Calculated properties

Si-doped InGaZnO₄ (R3m, 25% of In sites substituted, 3.1×10²¹ cm⁻³), crystal with Ga and Zn in separate layers, periodic array of neutral dopants, at the undoped r2SCAN lattice, no spin-orbit coupling / TASK on r²SCAN geometries (remark: not checked against measurements) / band velocity relative to the undoped band's (corrected for the array's band folding, at the Fermi surface): 0.91 / spectral weight kept by the unfolded band (at the Fermi surface): 85 % / share of the band on Si (at the Fermi surface): 1.8 % / share of the band on the replaced atom before doping (at the Fermi surface): 5.8 %
GaAs (F-43m) with Ge on 3.7% of the As sites (8.1×10²⁰ cm⁻³), periodic array of neutral dopants, at the undoped r2SCAN lattice, no spin-orbit coupling / TASK on r²SCAN geometries (remark: not checked against measurements) / band velocity relative to the undoped band's (corrected for the array's band folding, at the Fermi surface): 1 / spectral weight kept by the unfolded band (at the Fermi surface): 86 % / share of the band on Ge (at the Fermi surface): 9.6 % / share of the band on the replaced atom before doping (at the Fermi surface): 2.7 %
thallium-doped In₂O₃ (Ia-3) with [Tl_In] = 1.9×10²¹ cm⁻³ (6.25% of that sublattice), periodic array of neutral dopants, site beside 6 O, at the undoped r2SCAN lattice, site symmetry 2, no spin-orbit coupling / LAK on r²SCAN geometries (remark: not checked against measurements; another form is close in energy, and other methods may prefer it) / band velocity relative to the undoped band's (corrected for the array's band folding, conduction band, at the level that one electron per dopant would reach): 0.96 / spectral weight kept by the unfolded band (conduction band, at the level that one electron per dopant would reach): 85 % / share of the band on Tl (conduction band, at the level that one electron per dopant would reach): 16 % / share of the band on the replaced atom before doping (conduction band, at the level that one electron per dopant would reach): 3.4 %
heavily sulfur-doped β-Ga₂O₃ (C2/m) with dopants occupying 5.56% of the oxygen sites (3.2×10²¹ atoms/cm³), periodic array of neutral dopants, site beside 3 Ga (1 of them tetrahedral), at the undoped r2SCAN lattice, no spin-orbit coupling / LAK on r²SCAN geometries (remark: not checked against measurements) / band velocity relative to the undoped band's (corrected for the array's band folding, conduction band, at the level that one electron per dopant would reach): 0.98 / spectral weight kept by the unfolded band (conduction band, at the level that one electron per dopant would reach): 91 % / share of the band on S (conduction band, at the level that one electron per dopant would reach): 2.9 % / share of the band on the replaced atom before doping (conduction band, at the level that one electron per dopant would reach): 3.2 %
ZnO (P63mc) with H on 2.78% of the O sites (1.2×10²¹ cm⁻³), periodic array of neutral dopants, at the undoped r2SCAN lattice, site symmetry 3m, no spin-orbit coupling / TASK on r²SCAN geometries (remark: not checked against measurements; another form is close in energy, and other methods may prefer it) / band velocity relative to the undoped band's (corrected for the array's band folding, at the Fermi surface): 0.85 / spectral weight kept by the unfolded band (at the Fermi surface): 85 % / share of the band on H (at the Fermi surface): 0.8 % / share of the band on the replaced atom before doping (at the Fermi surface): 1.5 %
ZnO (P63mc) with I on 6.25% of the O sites (2.6×10²¹ cm⁻³), periodic array of neutral dopants, at the undoped r2SCAN lattice, no spin-orbit coupling / LAK on r²SCAN geometries (remark: not checked against measurements; the mass is rough, as the band is strongly mixed) / band velocity relative to the undoped band's (corrected for the array's band folding, at the Fermi surface): 0.96
molybdenum-doped In₂O₃ (Ia-3) with [Mo_In] = 1.9×10²¹ cm⁻³ (6.25% of that sublattice), periodic array of neutral dopants, site beside 6 O, at the undoped r2SCAN lattice, site symmetry -3, no spin-orbit coupling / TASK on r²SCAN geometries (remark: not checked against measurements; another form is close in energy, and other methods may prefer it) / band velocity relative to the undoped band's (corrected for the array's band folding, conduction band, at the level that one electron per dopant would reach): 0.97 / spectral weight kept by the unfolded band (conduction band, at the level that one electron per dopant would reach): 95 % / share of the band on Mo (conduction band, at the level that one electron per dopant would reach): 2.0 % / share of the band on the replaced atom before doping (conduction band, at the level that one electron per dopant would reach): 3.4 %
cubic SiC (3C, F-43m) with 3.7% of the silicon atoms replaced by gallium (1.8×10²¹ cm⁻³), periodic array of neutral dopants, at the undoped r2SCAN lattice, no spin-orbit coupling / HSE06 on r²SCAN geometries (remark: not checked against measurements) / band velocity relative to the undoped band's (corrected for the array's band folding, at the Fermi surface): 0.94 / spectral weight kept by the unfolded band (at the Fermi surface): 78 % / share of the band on Ga (at the Fermi surface): 7.2 % / share of the band on the replaced atom before doping (at the Fermi surface): 1.0 %